Calculated properties

| Crystal | Space group | System | Functional | Remark | Computed band gap [eV] |
|---|---|---|---|---|---|
| ordered Sc0.5Al0.5N | R-3m, No. 166 | - | GW (G0W0 from PBE) | - | 2.0 |
| ordered Ge0.5Sn0.5O2 | P-4m2, No. 115 | - | PBEsol | - | 0.7 |
| CuSbCl4 | C2/m, No. 12 | - | B3PW91 | - | 1.9 |
| SiGe3O8 | C2 | - | PBE0@PBE | - | 6.5 |
| Sr2SnTiO6 | Pmm2, No. 25 | - | PBEsol | - | 2.2 |
| Sc2TaVO8 | I-4, No. 82 | - | rev-vdW-DF2 | - | 2.4 |
| RbSbF6 (rubidium hexafluoroantimonate) | R-3, No. 148 | -2.4% biaxial strain in the (10-10) plane | GW (G0W0 from PBEsol) | - | 9.5 |
| ordered Hf0.5Zr0.5SnS4 | P3m1, No. 156 | +0.8% biaxial strain in the (0001) plane | PBE+D3(BJ) | - | 0.9 |
| PtSnReS6 | P3m1, No. 156 | - | PBE | - | 0.0 |
| YScB2O6 | R-3, No. 148 | +3% biaxial strain in the (0001) plane, other dimensions held | LDA | - | 4.3 |
| GeSc2Se2Te2 | I-4m2, No. 119 | -3.6% biaxial strain in the (001) plane, other dimensions held | PBE | doubtful: the gap is so narrow that the bands may be crossed or inverted | 0.1 |
| ordered SnS0.5Se0.75Te0.75 | P3m1, No. 156 | - | vdW-DF-cx | doubtful: it relaxed to a cell whose proportions differ from the given one's by over 8% | 0.0 |